{"formula": "In2Al2PBi3", "sg": "Pmm2", "xc": "GGA-PBE", "average volume per atom [Å³/atom]": 32.6}
{"formula": "PdCo3GeSi3", "sg": "R3", "case": "+2% biaxial strain in the (0001) plane", "xc": "PET-MAD-S 1.6 (machine-learned potential)", "average volume per atom [Å³/atom]": 12.0}
{"formula": "ordered K0.5Na0.5AlTe2", "sg": "I422", "case": "-3% uniaxial strain along [001]", "xc": "vdW-DF-cx", "average volume per atom [Å³/atom]": 29.9}
{"formula": "Ba3ZrTi2O9", "sg": "Amm2", "xc": "GGA-PBEsol", "average volume per atom [Å³/atom]": 13.2}